[HSE06] RhCu4 (space group I4/m): elastic modulus C33 = 189.0 GPa, elastic modulus C44 = 73.62 GPa, Hill-averaged Poisson ratio = 0.354, speed of sound (longitudinal, polycrystalline) = 4.767 km s⁻¹, transverse elastic wave velocity in the polycrystal = 2.267 km s⁻¹, Debye temperature from elastic constants = 328.5 K
[GGA-PBEsol] ZrPt2Ga (space group P6_3/mmc): elastic modulus C33 = 335.4 GPa, elastic modulus C44 = 58.99 GPa, Hill-averaged Poisson ratio = 0.342, speed of sound (longitudinal, polycrystalline) = 4.624 km s⁻¹, transverse elastic wave velocity in the polycrystal = 2.265 km s⁻¹, Debye temperature from elastic constants = 294.9 K